MgO (Fm-3m), vacancy of Mg, charge +1, spin 3/2, about C2v symmetry
functional: DD-PBE0 on HSE06 geometries
remark: HSE06, which gave the structure, may spread the hole too far
combined contribution of all magnesium atoms to the net spin magnetisation: -0.05 electrons
combined contribution of all oxygen atoms to the net spin magnetisation: 3.05 electrons

α-quartz SiO2, N–Mg defect pair (N_O–Mg_Si), net charge -1, spin quantum number 1, approx. C1 local symmetry
functional: r2SCAN on HSE06 geometries
combined contribution of all magnesium atoms to the net spin magnetisation: 0.00 electrons
combined contribution of all nitrogen atoms to the net spin magnetisation: 1.78 electrons
combined contribution of all oxygen atoms to the net spin magnetisation: 0.20 electrons
combined contribution of all silicon atoms to the net spin magnetisation: 0.02 electrons

diamond cubic Si, substitutional Mg (Mg_Si), q = +1, S = 3/2, approximately Td symmetry
functional: HSE06
combined contribution of all magnesium atoms to the net spin magnetisation: 0.34 electrons
combined contribution of all silicon atoms to the net spin magnetisation: 2.65 electrons